| formula | symmetry | system | theory | remark | result |
|---|---|---|---|---|---|
| orthorhombic tetraindium triselenide | Pnnm | Sb_{Se}, 4g position, fractional coordinates 0.35, 0.1, 0, growth environment where the defect forms most readily | r2SCAN+rVV10 with HSE06 band edges | - | charge-state +1 formation energy (EF at the VB maximum) 1.03 eV; charge-state 0 formation energy (EF at the VB maximum) 0.94 eV; charge-state -1 formation energy (EF at the VB maximum) 0.94 eV |
| orthorhombic dicalcium plumbide | Pnma | Sn_{Pb}, in the growth limit that most favours this defect | r2SCAN with HSE06 band edges | - | charge-state 0 formation energy (EF at the VB maximum) 0.01 eV |
| Be2GeSiP4 | I-4 | Li on Be's site, site 2c at 0 0.5 0.25, in the growth that favours it most | r2SCAN with HSE06 band edges | - | charge-state 0 formation energy (EF at the VB maximum) 1.78 eV; charge-state -1 formation energy (EF at the VB maximum) 1.84 eV |
| monoclinic CuBi2SbO6 | P21/c | V_{Bi}, in the growth limit that most favours this defect | r2SCAN with HSE06 band edges | further charges may be stable | charge-state -2 formation energy (EF at the VB maximum) 2.93 eV; charge-state -3 formation energy (EF at the VB maximum) 4.66 eV |
| monoclinic arsenic(III) selenide | - | H_{i}, in the growth limit that most favours this defect | r2SCAN+rVV10 with HSE06 band edges | - | charge-state +1 formation energy (EF at the VB maximum) 0.48 eV; charge-state 0 formation energy (EF at the VB maximum) 1.81 eV; charge-state -1 formation energy (EF at the VB maximum) 2.61 eV |
| monoclinic Ga2S3 | Cc | Zn on Ga's site, site 4a at 0.16 0.4 0.49, in the growth that favours it most | r2SCAN with HSE06 band edges | further charges may be stable | charge-state 0 formation energy (EF at the VB maximum) 0.91 eV; charge-state -1 formation energy (EF at the VB maximum) 1.77 eV |
| monoclinic Ba3P2Se8 | P21/c | H_{i}, in the growth limit that most favours this defect | r2SCAN+rVV10 with HSE06 band edges | - | charge-state +1 formation energy (EF at the VB maximum) 0.39 eV; charge-state -1 formation energy (EF at the VB maximum) 3.23 eV |
| scheelite-type dysprosium orthoniobate | - | Nb_{Dy}, in the growth limit that most favours this defect | r2SCAN with HSE06 band edges | further charges may be stable | charge-state +2 formation energy (EF at the VB maximum) -6.15 eV; charge-state +1 formation energy (EF at the VB maximum) -2.71 eV; charge-state 0 formation energy (EF at the VB maximum) 1.35 eV |
| monoclinic MgCa5Te6 | C2/m | La_{Ca}, 2a (0, 0, 0), allowed μi giving the lowest defect ΔHf | r2SCAN+rVV10 with HSE06 band edges | - | charge-state +1 formation energy (EF at the VB maximum) -1.53 eV; charge-state -1 formation energy (EF at the VB maximum) 3.31 eV; charge-state -2 formation energy (EF at the VB maximum) 6.21 eV |
| CuGaOS | P21/c | Fe on Cu's site, in the growth that favours it most | r2SCAN with HSE06 band edges | - | charge-state +1 formation energy (EF at the VB maximum) 0.35 eV; charge-state 0 formation energy (EF at the VB maximum) 1.41 eV |
| NaS2 | I-42d | Br on S's site, site 16e at 0.03 0.25 0.3, in the growth that favours it most | r2SCAN with HSE06 band edges | - | charge-state +1 formation energy (EF at the VB maximum) 0.55 eV; charge-state 0 formation energy (EF at the VB maximum) 0.65 eV; charge-state -1 formation energy (EF at the VB maximum) 2.34 eV |
| BeSiAsP | Cc | As vacancy, in the growth that favours it most | r2SCAN with HSE06 band edges | - | charge-state +1 formation energy (EF at the VB maximum) 1.93 eV; charge-state 0 formation energy (EF at the VB maximum) 2.75 eV; charge-state -1 formation energy (EF at the VB maximum) 4.26 eV |
| antifluorite dipotassium telluride | - | Ba_{K}, in the growth limit that most favours this defect | r2SCAN+rVV10 with HSE06 band edges | - | charge-state +1 formation energy (EF at the VB maximum) -1.98 eV; charge-state 0 formation energy (EF at the VB maximum) 0.88 eV |
| monoclinic dialuminum triselenide | Cc | Al_{Se}, 4a (0.15, 0.25, 0.89), allowed μi giving the lowest defect ΔHf | r2SCAN+rVV10 with HSE06 band edges | further charges may be stable | charge-state +3 formation energy (EF at the VB maximum) -0.23 eV; charge-state +2 formation energy (EF at the VB maximum) 0.21 eV; charge-state +1 formation energy (EF at the VB maximum) 0.93 eV; charge-state 0 formation energy (EF at the VB maximum) 2.26 eV; charge-state -1 formation energy (EF at the VB maximum) 3.90 eV; charge-state -2 formation energy (EF at the VB maximum) 7.17 eV |
| tetragonal SrTe3O8 | P42/m | N_{O}, lattice site 4j, frac. coords. 0.32 0.95 0, grown under conditions where the defect forms most readily | r2SCAN with HSE06 band edges | further charges may be stable | charge-state +3 formation energy (EF at the VB maximum) 0.87 eV; charge-state +2 formation energy (EF at the VB maximum) 2.35 eV; charge-state +1 formation energy (EF at the VB maximum) 3.14 eV; charge-state 0 formation energy (EF at the VB maximum) 4.19 eV; charge-state -1 formation energy (EF at the VB maximum) 5.57 eV |
| monoclinic ZnCu2GeTe3S | Cm | Sb_{Ge}, in the growth limit that most favours this defect | r2SCAN+rVV10 with HSE06 band edges | further charges may be stable | charge-state +1 formation energy (EF at the VB maximum) 0.78 eV; charge-state 0 formation energy (EF at the VB maximum) 1.05 eV; charge-state -1 formation energy (EF at the VB maximum) 1.60 eV |